DFT results

Crystal; Symmetry; System; Method; Remark; Result
monoclinic PtNbS2Se2; P2/m; -; GGA-PBE; -; density of states within about 0.2 eV of the Fermi energy 0.642 states/eV per atom
Pd2Si; P63/mmc; at 1.5 GPa; GGA-PBEsol; -; density of states within about 0.2 eV of the Fermi energy 0.454 states/eV per atom
InCuGa2O4; P-6m2; +1.6% biaxial strain in the (10-10) plane; GGA-PBEsol; -; "c lattice constant 12.45 Å; theoretical density 6.561 g/cm^3; avg. NN distance rNN 1.983 Å; distance from oxygen to the closest atom in its first coordination shell 1.864 Å; longest O–neighbour distance in the first coordination sphere 2.302 Å; out-of-plane strain ε⊥ for the (10-10) orientation -1.000 %"
α-lithium aluminum oxide; -; +2% biaxial strain in the (0001) plane; GW (G0W0 from PBE); -; calculated E_gap 8.27 eV
trigonal Sn6Cu2Pd3Co; P-3m1; -3% uniaxial strain along [0001], other dimensions held; GGA-PBE; doubtful: the average over energy may be far from the value at the Fermi level itself, and can even change the other way; density of states within about 0.4 eV of the Fermi energy 0.481 states/eV per atom
monoclinic GeHf3O8; C2/m; -; HSE03; -; calculated E_gap 3.68 eV
monoclinic Fe2Cs2Cl3I3; Cm; -; GGA-PBE; doubtful: the gap is so narrow that the bands may be crossed or inverted; calculated E_gap 0.10 eV
tetragonal PtRuZrSi2; I-4m2; -; PET-OMat-S (machine-learned potential); -; "modulus of rigidity (Hill average) 85.18 GPa; isotropic Young's modulus in the Voigt–Reuss–Hill (VRH) scheme 221.8 GPa; elastic stiffness c11 290.8 GPa; elastic stiffness c12 157.9 GPa; elastic stiffness c13 112.0 GPa; elastic stiffness c33 331.6 GPa"